Task: estimate the PBEsol result for the GaAs(110)-supported W_2 cluster (bare support) (lowest energy found, reactions with the surface allowed) (remark: the same calculation in r2SCAN+rVV10 missed its lab check; it reacts with the surface, and a lower structure may well be missing).
Answer: average adatom–adatom binding energy per atom of the cluster, isolated-adatom reference (positive = attractive) 1.61 eV, formation energy per atom relative to the bulk metal 2.58 eV and average energy per atom needed to remove all atoms of the cluster from the surface to vacuum as free atoms 6.56 eV

Task: estimate the PBE0-D3(BJ) on r2SCAN+rVV10 geometries result for the reaction Si-C + H2O → Si-OH + H-C of one molecule with one Si-C bond in non-crystalline silicon oxycarbide containing 9 atom % C but no H (simulation cell Si42C10O64) (at the bond with the lowest TS energy found) (remark: barely checked against measurements; the glass is a bond-switching model; probably about 0.2 eV too low, to judge by coupled cluster on molecules).
Answer: activation energy relative to the molecule's lowest-energy state next to the bond 0.76 eV

Task: estimate the r2SCAN result for the (42-61) twin boundary in hcp Ru.
Answer: distance from the centre of the largest interstitial void to the nearest atomic nucleus 2.07 Å

Q: What does B2GP-PLYP-D3(BJ)//ωB97X-D3(BJ) give for the gas-phase dissociative ionization e⁻ + TiCl3(SMe) → TiCl3⁺ + SMe + 2 e⁻ (remark: not checked against measurements)?
A: The thermochemical threshold at 0 K is 11.70 eV.